DFT results

Task: estimate the r²SCAN result for a-SiO2 covered by HfPt (remark: a learned potential made the glass).
Answer: effective gate work function φm,eff 4.003 eV and Φm of the separated electrode 3.719 eV

Q: What does a dielectric-dependent hybrid + SOC give for the β-AlIn0.25Ga0.75O3/β-Al0.5In0.25Ga1.25O3 interface, (−201) orientation, at the in-plane lattice constant of β-Ga2O3 (remark: this method failed a lab check: barrier for holes)?
A: The valence band offset Ev(β-AlIn0.25Ga0.75O3) − Ev(β-Al0.5In0.25Ga1.25O3) is -0.212 eV.

Task: estimate the r2SCAN+rVV10 result for rhombohedral Al2O3(01-12)/orthorhombic LiB3O5(100).
Answer: separation work 1.40 J/m², minimum interfacial distance 1.40 Å and interfacial dipole -0.56 eV

Task: estimate the r2SCAN+rVV10 result for hexagonal ZrB2(10-11)/cubic ScPtSb(110) (remark: this method failed a lab check: work of separation).
Answer: separation work 2.46 J/m²